{"compound": "Ni3Si", "space_group": "Pm-3m", "system": "dissolved Zn, rich limits set by the pure elements or spontaneous vacancies, ignoring other compounds", "method": "optB86b-vdW on r2SCAN geometries", "remark": "not checked against measurements", "Ni-rich equilibrium activation enthalpy of interstitial diffusion, with its most stable site as the zero of energy [eV]": 4.74, "Si-rich equilibrium activation enthalpy of interstitial diffusion, with its most stable site as the zero of energy [eV]": 4.46}
{"compound": "bare (111)-oriented platinum surface", "system": "ordered monolayer of the carboxylic acid C7H5F9O2 (R-COOH → RCOO* + ½ H2, R = 1H,1H,2H,2H-perfluorohexyl)", "method": "r2SCAN+rVV10 on rev-vdW-DF2 geometries", "remark": "not checked against measurements; a small difference, which magnifies errors", "energy change per molecule added on taking the packing density from 2.50 to 3.00 per nm² (negative if energy is released) [eV]": -0.9, "energy change per molecule added on taking the packing density from 3.00 to 3.75 per nm² (negative if energy is released) [eV]": -0.8}
{"compound": "C1 Nb1", "space_group": "#225", "system": "scandium diffusing by the vacancy mechanism, substituting for Nb, as a complex with a vacant Nb site", "method": "RPBE on r2SCAN geometries", "remark": "the same calculation in r2SCAN missed its lab check; the ideal crystal is unstable in this method", "activation energy for diffusion with a frozen-in vacancy concentration [eV]": 4.99}
{"compound": "Nb1 Si2", "space_group": "#180", "system": "tantalum diffusing by the vacancy mechanism, substituting for Nb, as a complex with a vacant Nb site", "method": "RPBE on r2SCAN geometries", "remark": "not checked against measurements", "vacancy–solute binding energy, positive for attraction [eV]": 0.00}
{"compound": "non-crystalline In-Zn oxide of metal composition In:Zn = 5:1", "system": "O atom (bonded to 3 In; 3.83 Å from the defect) at an O vacancy holding one H (charge -1; as H on metal; the missing O was bonded to 3 In; nearest metals In at 1.7 Å, In at 1.9 Å, In at 2.3 Å, Zn at 3.0 Å and In at 3.8 Å)", "method": "r²SCAN", "remark": "such values missed their lab check; a learned potential made the glass; it may ionize in a larger cell; metals trap two of the electrons, and in HSE06 such forms are almost never as stable as charge +1", "¹⁷O NMR quadrupolar coupling parameter C_Q [MHz]": 2.98, "EFG asymmetry parameter η": 0.81}
{"compound": "h-BN", "space_group": "#194", "system": "carbon–carbon complex (C_N–C_B), at the measured lattice, charge 0, C2v symmetry, local vibrational mode: the only one, shared by the defect's C and C", "method": "RPBE", "remark": "may lie within the host's longitudinal optical band", "harmonic wavenumber ν̃ [cm^-1]": 1582}
{"compound": "earliest intermediate in the cleavage of the Ga-O bond joining Ga(OH)F(H2O) to OGa(OH)2(H2O) (a Ga2O3 cluster model) by aqueous HF with H3O⁺", "system": "3 further explicit waters, etchant at 1 mol/L, its parts already together, a path on which the metal first binds the new group; at this point: with the bond whole and a new group other than water on the metal", "method": "B3LYP-D4/C-PCM", "length of the Ga–O bond to the leaving group [Å]": 1.976}
{"compound": "uncovered Ge(100)-p(2×2) with buckled surface dimers", "system": "reaction Sn(NMe2)4 → Sn(NMe2)3* + NMe2* (dissociative adsorption), lateral cell area of 1.28 nm²", "method": "r2SCAN+rVV10", "Sn-Ge internuclear distance across the new bond in the optimized product structure [Å]": 2.62, "N-Ge internuclear distance across the new bond in the optimized product structure [Å]": 1.87}
{"compound": "ferroelectric orthorhombic HfO2", "system": "tantalum–magnesium complex (Ta_Hf–Mg_Hf), charge 0, spin 1/2, about C1 symmetry, nucleus: Hf with 7 O at 2.02 to 2.26 Å, 2.24 Å from the atom with the most spin", "method": "r2SCAN on HSE06 geometries", "remark": "this charge is never the stable one; the electron may be partly the host's own; the isotropic part lacks core polarization", "¹⁷⁷Hf isotropic hyperfine parameter a_iso [MHz]": -15.4, "axial part (A∥ − A_iso)/2 of the ¹⁷⁷Hf hyperfine tensor [MHz]": 0.27}
{"compound": "antipolar orthorhombic (Pbca) HfO2 with K on 6.25% of the cation sites and compensating vacancies on 4.69% of the O sites", "system": "stress-free, one quasi-random Hf30K2O61 cell", "method": "HSE06 on r2SCAN+rVV10 geometries", "remark": "not checked against measurements", "computed energy gap (counting any defect levels) [eV]": 5.47}
{"compound": "interstitial H in non-crystalline In-Ga oxide of metal ratio In:Ga = 2:1", "system": "180-atom cell, configuration 4", "method": "r2SCAN + transition-state theory", "remark": "a learned potential made the glass; the activation energy is too high, to judge by measurements", "log10 of the defect diffusion coefficient in cm²/s for charge state +1 at 100 °C": -18.3, "log10 of the defect diffusion coefficient in cm²/s for charge state +1 at 200 °C": -14.9, "log10 of the defect diffusion coefficient in cm²/s for charge state +1 at 300 °C": -12.7}
{"compound": "gaseous P(NEtMe)2(OH)", "system": "name: bis(ethylmethylamino)(hydroxy)phosphine", "method": "ωB97X-D3(BJ)", "Hirshfeld charge on P [e]": 0.23, "least positive Hirshfeld charge on one ethylmethylamido ligand [e]": -0.08, "most positive Hirshfeld charge on one ethylmethylamido ligand [e]": -0.06, "OH group charge (Hirshfeld) [e]": -0.09}
{"compound": "polar Pca2₁ phase of ZrO2 with 3.12 cat.% Ge and 3.12 cat.% Ce", "system": "stress-free, single Zr30GeCeO64 special quasirandom structure, collective polarization reversal through the nonpolar tetragonal intermediate", "method": "r2SCAN+rVV10", "remark": "not checked against measurements", "polarisation switching barrier [meV per formula unit]": 18.7, "reaction energy of polarization switching, E_final − E_initial, without dopant rearrangement [meV per formula unit]": -5.0, "half of the polarisation reversal 2P_s along the c-axis [μC cm⁻²]": 47.4}
{"compound": "regular Ge–Ge bond near the Ge(001)/GeO2 interface", "system": "1.1 Å into the Ge from interface 1, total charge 0, reaction: Ge-Ge + HCl → Ge-Cl + H-Ge", "method": "r2SCAN+rVV10 + transition-state theory with a kT/h prefactor", "remark": "one path at one site in one model; may include a change elsewhere in the stack; an end point may not be fully relaxed; not checked against measurements", "log10 of the forward rate constant (s⁻¹) from the ZPE-corrected barrier at 125 °C": -8.9, "log10 of the forward rate constant (s⁻¹) from the ZPE-corrected barrier at 400 °C": 0.2}
{"compound": "amorphous multicomponent oxide with In, Ga and Zn cations in a mole ratio of 2:3:1", "system": "O atom (of a hydroxyl; neighbours Ga at 1.91 Å (which has 4 O), In at 2.25 Å (5 O), Zn at 2.45 Å (5 O); H at 0.982 Å; 0.98 Å from the defect) at interstitial H (charge +1; as a hydroxyl; nearest metals Ga at 2.5 Å, In at 2.7 Å, In at 2.9 Å, Zn at 3.1 Å and Ga at 3.1 Å)", "method": "LAK with a full core hole on r2SCAN geometries", "remark": "such values missed their lab check; a learned potential made the glass", "O K-edge XANES onset shift (same atom, with defect minus without) [eV]": 2.11, "defect-induced shift of the same atom's O K-edge absorption centroid [eV]": 0.99}
{"compound": "N1 V1", "space_group": "#187", "system": "vanadium-site lanthanum (La_V)", "method": "optB86b-vdW on r2SCAN geometries", "remark": "not checked against measurements", "solution energy of La relative to bulk La and bulk V [eV]": 7.19}